Computed values

| Compound | Symmetry | Theory | Remark | Heat of formation [eV atom⁻¹] |
|---|---|---|---|---|
| Na2NbO3F | #107 | DFT (r2SCAN) | - | -2.74 |
| Rh2InSn3 | #42 | BEEF-vdW | - | -0.36 |
| BaPdAs | #187 | DFT-LDA | - | -0.94 |
| K2TiRuO6 | Amm2 | revTPSS | doubtful: it includes the strain energy of another functional's geometry | -1.72 |
| LiBaN | #131 | PET-MAD-S 1.6 (machine-learned potential) | - | -0.54 |
| V2IrC | #160 | PET-OMAD-S (machine-learned potential) | - | -0.59 |
| CdNbPd2 | P4/mmm | vdW-DF-C09 | - | -0.38 |
| Au3InSb2 | #139 | PET-OMat-S (machine-learned potential) | - | -0.10 |